Simulation summary

Compound	Symmetry	Functional	Mean Ag–neighbor distance (8 nearest neighbors) [Å]
orthorhombic Sc$_6$Ir$_3$CuAg$_2$	#71	r²SCAN	2.856